Relaxed structures from a DFT study of the reaction Mo((CH3)3CN)2(N(CH3)2)2* → Mo(CH3C(CH2)(CH3)N)((CH3)3CN)(N(CH3)2)2* + H* on Si-terminated tetragonal MoSi2(112) precovered with 1.8 (CH3)3CN per nm²

They can include metastable forms and reference structures, such as a clean host or a free molecule. Learned potentials proposed many of the starting structures, and made any amorphous part.

A slab (C12H27Mo32N3Si80), relaxed in rev-vdW-DF2 with the first 64 atoms held:
154
Lattice="12.8556 0 0 -0.0108 12.8556 0 0 0 27.5" pbc="T T F"
Si 0.033 0.033 6
Si 6.461 0.033 6
Si 3.244 3.247 6
Si 9.672 3.247 6
Si 0.028 6.461 6
Si 6.456 6.461 6
Si 3.239 9.675 6
Si 9.667 9.675 6
Si 4.03 0.817 6.673
Si 10.458 0.817 6.673
Si 0.814 4.031 6.673
Si 7.242 4.031 6.673
Si 4.025 7.245 6.673
Si 10.453 7.245 6.673
Si 0.808 10.459 6.673
Si 7.236 10.459 6.673
Mo 1.63 1.631 7.321
Mo 8.058 1.631 7.321
Mo 4.841 4.845 7.321
Mo 11.269 4.845 7.321
Mo 1.624 8.059 7.321
Mo 8.052 8.059 7.321
Mo 4.836 11.273 7.321
Mo 11.263 11.273 7.321
Si 5.657 2.445 7.968
Si 12.085 2.445 7.968
Si 2.44 5.659 7.968
Si 8.868 5.659 7.968
Si 5.652 8.873 7.968
Si 12.079 8.873 7.968
Si 2.435 12.087 7.968
Si 8.863 12.087 7.968
Si 0.015 0.015 8.641
Si 6.443 0.015 8.641
Si 3.226 3.229 8.641
Si 9.654 3.229 8.641
Si 0.01 6.443 8.641
Si 6.438 6.443 8.641
Si 3.221 9.657 8.641
Si 9.649 9.657 8.641
Mo 4.042 0.829 9.289
Mo 10.47 0.829 9.289
Mo 0.826 4.043 9.289
Mo 7.253 4.043 9.289
Mo 4.037 7.257 9.289
Mo 10.465 7.257 9.289
Mo 0.82 10.471 9.289
Mo 7.248 10.471 9.289
Si 1.642 1.643 9.937
Si 8.069 1.643 9.937
Si 4.853 4.857 9.937
Si 11.281 4.857 9.937
Si 1.636 8.071 9.937
Si 8.064 8.071 9.937
Si 4.847 11.285 9.937
Si 11.275 11.285 9.937
Si 5.639 2.427 10.609
Si 12.066 2.427 10.609
Si 2.422 5.641 10.609
Si 8.85 5.641 10.609
Si 5.633 8.855 10.609
Si 12.061 8.855 10.609
Si 2.417 12.069 10.609
Si 8.845 12.069 10.609
Mo 0.025 0.027 11.299
Mo 6.44 0.024 11.294
Mo 3.229 3.219 11.284
Mo 9.659 3.228 11.291
Mo 0.019 6.446 11.266
Mo 6.443 6.443 11.258
Mo 3.223 9.668 11.299
Mo 9.661 9.672 11.254
Si 4.01 0.829 11.877
Si 10.448 0.84 11.883
Si 0.811 4.018 11.866
Si 7.237 4.03 11.87
Si 4.034 7.237 11.877
Si 10.457 7.234 11.872
Si 0.819 10.45 11.871
Si 7.237 10.454 11.865
Si 11.229 11.245 12.579
Si 1.602 1.616 12.702
Si 8.009 1.628 12.704
Si 4.839 4.842 12.669
Si 11.272 4.85 12.717
Si 1.6 8.019 12.695
Si 8.066 8.068 12.702
Si 4.836 11.243 12.674
Mo 2.422 5.623 13.141
Mo 5.62 2.431 13.181
Mo 12.058 2.414 13.2
Mo 8.841 5.639 13.154
Mo 5.635 8.832 13.164
Mo 12.026 8.841 13.163
Mo 8.829 12.048 13.176
Mo 2.394 12.063 13.212
Si 3.054 3.309 13.842
Si 9.473 3.298 13.847
Si 6.451 6.453 13.846
Si 3.297 9.446 13.845
Si 0.032 0.029 13.903
Si 6.474 0.013 13.901
Si 12.838 6.484 13.864
Si 9.659 9.686 13.855
Si 4.164 0.623 14.347
Si 0.561 10.521 14.32
Si 10.546 0.575 14.358
Si 7.149 4.091 14.397
Si 0.673 4.173 14.389
Si 4.094 7.065 14.427
Si 10.273 7.318 14.405
Si 7.233 10.367 14.372
N 10.523 2.319 14.935
N 4.111 2.358 14.948
N 2.285 10.465 14.931
H 5.271 4.579 16.143
H 11.698 4.475 16.241
H 3.502 4.726 16.327
H 9.927 4.655 16.347
C 10.625 2.583 16.431
C 4.241 2.673 16.432
H 4.623 10.065 16.372
C 2.479 10.477 16.439
H 4.209 11.795 16.383
H 12.749 2.104 16.5
H 6.369 2.227 16.484
H 2.806 8.315 16.598
H 1.632 12.485 16.555
H 8.464 2.645 16.681
H 2.076 2.682 16.686
C 10.788 4.076 16.714
C 4.391 4.175 16.667
H 1.093 8.804 16.692
C 3.927 10.81 16.787
H 11.686 0.722 16.882
H 5.339 0.839 16.915
H 9.161 1.013 16.871
H 0.475 11.189 16.945
H 2.846 1.105 17.02
C 11.816 1.811 17.003
C 5.449 1.932 17.006
C 2.118 9.085 16.982
C 1.527 11.509 17.049
C 9.324 2.083 17.076
C 2.961 2.192 17.123
H 4.52 4.363 17.744
H 10.87 4.235 17.8
H 4.055 10.833 17.881
H 11.91 2.023 18.079
H 5.556 2.174 18.075
H 2.183 9.086 18.081
H 1.736 11.626 18.123
H 9.361 2.231 18.166
H 2.997 2.435 18.196
